formula, space group, theory, remark, bulk modulus [GPa]
cubic perovskite CsNbO₃, -, r2SCAN, -, 182
In₃Ga₃Sb₅P, P31m, PET-OMat-S+D3(BJ) (machine-learned potential), -, 47
Al₂CoRu, P4/mmm, PET-MAD-S 1.6 (machine-learned potential), -, 202
ordered Cd₀.₅Hg₀.₅S₀.₇₅Se₀.₂₅, Pmm2, PET-MAD-S 1.6 (machine-learned potential), -, 54
Au₂AlSn, P6̄m2, SevenNet-0 (machine-learned potential), doubtful: it relaxed to a cell whose proportions differ from the given one's by over 8%, 75
Si3Ge, P-4m2, GFN1-xTB (tight binding), -, 81
ordered In₀.₅Ga₀.₅S₀.₂₅Se₀.₇₅, P3m1, PBE+D3(BJ), -, 29
BiSb3Se3Te3, Cm, MACE-MPA-0+D3(BJ) (machine-learned potential), -, 33